Within DFT-r2SCAN, YVB4 in P6/mmm, No. 191 is found to have a N(E) within ~0.2 eV of EF of 0.203 states/eV per atom, an orientationally averaged unscreened plasma frequency of 4.026 eV, a basal-plane Drude plasma energy ħω_p of 4.509 eV, a c-axis unscreened plasma energy of 2.822 eV, an orientation-averaged ρλ product of 16.82 10⁻¹⁶ Ω m² and a basal-plane resistivity scaling figure of merit (ρ0λ) of 13.48 10⁻¹⁶ Ω m².
Within DFT-HSE06, W2NbIr in Ama2, No. 40 is found to have a N(E) within ~0.2 eV of EF of 0.698 states/eV per atom.
Au7Cu in Fm-3m, No. 225 was studied in DFT-HSE06, where its N(E) within ~0.2 eV of EF equals 0.265 states/eV per atom.
Within r2SCAN+SOC, Ag3Zn in I4/mmm, No. 139 is found to have a N(E) within ~0.2 eV of EF of 0.262 states/eV per atom and an avg. Fermi velocity vF of 13.90 10⁵ m/s.
Within DFT-r2SCAN, TaWRu in Amm2, No. 38 is found to have a N(E) within ~0.2 eV of EF of 0.770 states/eV per atom, an orientationally averaged unscreened plasma frequency of 4.218 eV and an orientation-averaged ρλ product of 10.66 10⁻¹⁶ Ω m².
fluorite-type PtIn2 ((111)-plane biaxial strain: +2.4%) was studied in BLYP, where its N(E) within ~0.2 eV of EF equals 0.499 states/eV per atom, its avg. Fermi velocity vF equals 8.549 10⁵ m/s and its avg. in-plane stress (+ = tension) equals 1.904 GPa.
Within DFT-PBEsol, GaAl2N2P in P3m1, No. 156 (under uniaxial strain of -0.75% in the [11-20] direction) is found to have a N(E) within ~0.2 eV of EF of 0.107 states/eV per atom, an orientation-averaged ρλ product of 45.08 10⁻¹⁶ Ω m², a strain energy of 0.396 meV/atom and a uniaxial stress (+ tensile, − compressive) of -1.300 GPa.
ZrPd2Ga in Fm-3m was studied in DFT (LDA), where its N(E) within ~0.2 eV of EF equals 0.660 states/eV per atom and its avg. Fermi velocity vF equals 3.854 10⁵ m/s.
TiVGe in I4/mmm, No. 139 was studied in DFT-r2SCAN, where its N(E) within ~0.2 eV of EF equals 0.522 states/eV per atom.
LaCu2Ga3 in P6/mmm, No. 191 was studied in DFT-PBEsol, where its N(E) within ~0.2 eV of EF equals 0.301 states/eV per atom, its isotropic shear modulus μ (Hill approximation) equals 55.05 GPa, its E_VRH equals 139.5 GPa, its elastic constant C11 equals 155.9 GPa, its elastic constant C12 equals 66.16 GPa and its elastic constant C13 equals 66.37 GPa.
Within OFR2, Mo2W5 in R-3m, No. 166 is found to have a N(E) within ~0.2 eV of EF of 0.479 states/eV per atom.
BaCuInSn2 in Imm2, No. 44 was studied in r2SCAN+SOC, where its N(E) within ~0.2 eV of EF equals 0.278 states/eV per atom.
Ti5VNiPd in Pmm2, No. 25 ((100)-plane biaxial strain: +4.5%) was studied in rVV10, where its N(E) within ~0.2 eV of EF equals 1.287 states/eV per atom.
Ru5Ni in P-6m2 (+3.6% uniaxial strain along [1-100]) was studied in r2SCAN+rVV10, where its N(E) within ~0.2 eV of EF equals 0.913 states/eV per atom, its strain energy equals 22.65 meV/atom and its uniaxial stress (+ tensile, − compressive) equals 15.22 GPa.
Cs2AuPbF6 in Fm-3m was studied in DFT-HSE06, where its N(E) within ~0.2 eV of EF equals 0.124 states/eV per atom, its elastic constant C11 equals 6.41 GPa, its elastic constant C12 equals 71.75 GPa and its elastic constant C44 equals 11.55 GPa.
ScPdSn in F-43m (on the lattice of ScNiSn) was studied in DFT-PBEsol, where its N(E) within ~0.2 eV of EF equals 0.889 states/eV per atom, its avg. Fermi velocity vF equals 3.468 10⁵ m/s, its orientationally averaged unscreened plasma frequency equals 4.410 eV and its orientation-averaged ρλ product equals 10.71 10⁻¹⁶ Ω m².